Task: estimate the r2SCAN result for Hg3Cd3Se5Te (C2/m, monoclinic).
Answer: density of states N(E) averaged over approximately E_F ± 0.4 eV 0.303 states/eV per atom

Task: estimate the r2SCAN result for Al7Cu6Co (P2/m, monoclinic) ((001) plane strained biaxially by +1.5%, remaining dimensions unchanged) (remark: doubtful: the k-mesh, or the interpolation on it, may be too coarse).
Answer: density of states N(E) averaged over approximately E_F ± 0.4 eV 0.251 states/eV per atom

Task: estimate the PBEsol+D3(BJ) result for Zn3Sn3Se4Te2 (C2/m).
Answer: density of states N(E) averaged over approximately E_F ± 0.4 eV 0.249 states/eV per atom

Task: estimate the r2SCAN result for Sn3Cu2AuPd6 (Pmmm, orthorhombic) (-0.75% isotropic strain within the (010) plane).
Answer: density of states N(E) averaged over approximately E_F ± 0.4 eV 0.432 states/eV per atom, total energy per atom referenced to zero strain 0.799 meV atom⁻¹ and mean in-plane stress σ_∥ (positive = tensile) -1.038 GPa

Q: What does r2SCAN give for Mo2C (Pnma)?
A: The density of states N(E) averaged over approximately E_F ± 0.4 eV is 0.502 states/eV per atom.

Task: estimate the r2SCAN result for V5C6 (Cmmm, orthorhombic) (with the lattice vectors of V5B6).
Answer: density of states N(E) averaged over approximately E_F ± 0.4 eV 0.518 states/eV per atom

Task: estimate the rVV10 result for C10H6Cl2AuI4N2 (P-1, triclinic) (-2% isotropic strain within the (001) plane).
Answer: density of states N(E) averaged over approximately E_F ± 0.4 eV 0.113 states/eV per atom

Task: estimate the PBEsol result for PdCo2Fe2Ni2 (Cm, monoclinic) (ordered R3m structure with 0% unlike-atom pairs).
Answer: density of states N(E) averaged over approximately E_F ± 0.4 eV 1.136 states/eV per atom, spin polarization near the Fermi level -50.20 %, maximum local spin moment 2.657 Bohr magnetons and relative energy taking the Pm atomic ordering with 46% unlike-species pairs as zero 0.832 meV atom⁻¹

Task: estimate the HSE06 result for MnH2 (I4/mmm, tetragonal) (5 GPa) (remark: not the ground state).
Answer: density of states N(E) averaged over approximately E_F ± 0.4 eV 0.201 states/eV per atom and maximum local spin moment 3.032 Bohr magnetons

Task: estimate the r2SCAN+D3(BJ) result for Nb2Mo2S5Se3 (P3m1) (at 3 GPa).
Answer: density of states N(E) averaged over approximately E_F ± 0.4 eV 0.475 states/eV per atom

Task: estimate the rev-vdW-DF2 result for Zr2WTiTe8 (C2/m) (-1.5% biaxial strain in the (100) plane).
Answer: density of states N(E) averaged over approximately E_F ± 0.4 eV 0.569 states/eV per atom, total energy per atom referenced to zero strain 3.902 meV atom⁻¹ and mean in-plane stress σ_∥ (positive = tensile) -1.466 GPa

Task: estimate the r2SCAN result for Al2Ru6Ni3Ir (P3m1, trigonal).
Answer: density of states N(E) averaged over approximately E_F ± 0.4 eV 1.185 states/eV per atom